DFT results

Task: estimate the DFT (r2SCAN) result for Cl substituting for Si at the (112)[1-10] symmetric tilt grain boundary in C11b WSi2 (substituting for Si on the boundary plane, one solute atom per 0.82 nm²) (remark: not checked against measurements; the solute relaxes over 1 Å off that site).
Answer: ΔE_seg from a substitutional site in bulk WSi2 (negative = attractive) -2.47 eV

Q: What does DFT (r2SCAN) give for Cl-for-Si substitution at the CSL interface of tetragonal WSi2(110) and TiN(111) (N-terminated) (one solute atom per 0.71 nm², with TiN strained 1.2% and 0.4% to fit a 4:9 surface-cell match at 0.2° rotation) (remark: not checked against measurements; an idealized interface, with no sites tried inside the TiN)?
A: The E_seg at the most stable segregation site, relative to a substitutional site in bulk WSi2 (negative if bound) is -3.14 eV.